## ordered BiSbS$_{0.5}$Te$_{2.5}$ (space group P2/m, #10), 2D form, 1 layer
rVV10 results
remark: doubtful
directionally averaged hole effective mass (harmonic mean): 0.568 mₑ

## Sc$_{2}$GaF$_{9}$ (space group P$\bar{3}$m1, #164)
r2SCAN results
remark: doubtful
directionally averaged hole effective mass (harmonic mean): 3.199 mₑ